Calculations on a neutral Se vacancy (VSe) in Cu2CdSiTeSe3 in Cm, #8 (Se-rich chemical potentials) with r2SCAN+rVV10 yield a defect formation energy of 2.53 eV.